| compound | symmetry | case | method | remark | substitution energy [eV] |
|---|---|---|---|---|---|
| Sn$_4$GeS$_4$Se$_6$ | #156 | In$_{\mathrm{Sn}}$ defect (site 2 of 4), on 1 of 12 sublattice sites | rVV10 | doubtful: it relaxed to a cell whose proportions differ from the given one's by over 8% | 0.26 |
| Ge8SSe5Te2 | Pm | Sb substituting for Ge (site 6 of 8), 1 in 16 | r2SCAN+rVV10 | - | 0.74 |
| Zr$_5$Pb$_3$O (zirconium lead oxide) | #193 | Cl$_{\mathrm{O}}$ defect, on 1 of 4 sublattice sites | PBEsol | - | 2.78 |
| L12-ordered Au$_3$Cu | - | Pt$_{\mathrm{Au}}$ defect, on 1 of 24 sublattice sites | PET-OMat-S (machine-learned potential) | - | -0.14 |
| TaNb$_2$MoS$_8$ (tantalum niobium molybdenum sulfide) | #1 | Sb$_{\mathrm{Nb}}$ defect (site 2 of 2), on 1 of 4 sublattice sites | PET-OMat-S (machine-learned potential) | doubtful: it includes the strain energy of another functional's geometry | 4.99 |
| CrCo$_2$Ga Heusler alloy | - | Si$_{\mathrm{Ga}}$ defect, on 1 of 8 sublattice sites | BEEF-vdW | - | -0.98 |
| La$_2$CrO$_6$ (lanthanum chromium oxide) | #15 | S$_{\mathrm{O}}$ defect (site 3 of 3), on 1 of 24 sublattice sites | HSE06 | - | 3.31 |
| CdHg$_2$Zn$_2$Te$_5$ (cadmium mercury zinc telluride) | #1 | Al$_{\mathrm{Zn}}$ defect (site 2 of 2), on 1 of 6 sublattice sites | SevenNet-l3i5 (machine-learned potential) | doubtful | 0.12 |
| LaAgOSe | #129 | Ca$_{\mathrm{Ag}}$ defect, on 1 of 8 sublattice sites | PBEsol | - | -1.18 |
| Y3CuO6 | P-1 | Er substituting for Y (6-fold site), 1 in 9 | PBEsol | - | 0.52 |
| In$_3$Ga$_4$P$_6$As | #44 | S$_{\mathrm{P}}$ defect (site 3 of 6), on 1 of 12 sublattice sites | PBEsol | - | 0.34 |
| Ag$_2$CdGeS$_4$ | #33 | Sn$_{\mathrm{Ge}}$ defect, on 1 of 4 sublattice sites | PBEsol+D3 | doubtful: it includes the strain energy of another functional's geometry | 0.06 |
| ZrSnPt3Se10 | P3m1 | Br substituting for Se (site 7 of 10), 1 in 30 | rVV10 | - | 0.15 |
| Pb$_6$STe$_5$ | #164 | Cu$_{\mathrm{Pb}}$ defect (site 2 of 3), on 1 of 24 sublattice sites | PBEsol | doubtful | 1.61 |
| VWGeSi$_3$ | #38 | Fe$_{\mathrm{W}}$ defect, on 1 of 6 sublattice sites | PET-OMat-S (machine-learned potential) | - | 0.28 |
| Ca$_3$IrNi$_6$B$_2$ (calcium iridium nickel boride) | #12 | Ga$_{\mathrm{B}}$ defect, on 1 of 6 sublattice sites | r2SCAN+rVV10 | doubtful: it includes the strain energy of another functional's geometry | 1.25 |
| Sn$_2$GeSeTe$_2$ | #156 | P$_{\mathrm{Se}}$ defect (next to 6 Sn), on 1 of 6 sublattice sites | PET-OMat-S (machine-learned potential) | - | 0.90 |
| Pd$_2$SeS$_3$ | #4 | As$_{\mathrm{Se}}$ defect, on 1 of 4 sublattice sites | r2SCAN | doubtful: it includes the strain energy of another functional's geometry | 0.26 |
| Mg$_3$CdO$_4$ (magnesium cadmium oxide) | #65 | Ga$_{\mathrm{Cd}}$ defect, on 1 of 4 sublattice sites | HSE06 | - | 0.50 |
| K$_2$B$_2$S$_7$ | #2 | Ba$_{\mathrm{K}}$ defect, on 1 of 8 sublattice sites | BLYP+D3(BJ) | doubtful: it includes the strain energy of another functional's geometry | -1.29 |
| GaAl$_7$Sb$_8$ (gallium aluminum antimonide) | #156 | Sn$_{\mathrm{Al}}$ defect (site 3 of 7), on 1 of 21 sublattice sites | LDA | doubtful: it includes the strain energy of another functional's geometry | 0.92 |
| Ta-Ag-Cu-Al compound Ta$_2$AgCuAl$_2$ | #6 | Sc$_{\mathrm{Ta}}$ defect (next to 2 Ag, 7 Al, 3 Cu and 4 Ta), on 1 of 12 sublattice sites | r2SCAN | - | -0.03 |
| cubic strontium cobalt tantalum oxide (Sr2CoTaO6) | No. 225 | point defect Mn_{Co}, 1 in 4 | r2SCAN | doubtful | -0.76 |
| TaP (tantalum phosphide) | #109 | As$_{\mathrm{P}}$ defect, on 1 of 18 sublattice sites | HSE06 | doubtful: it includes the strain energy of another functional's geometry | 0.86 |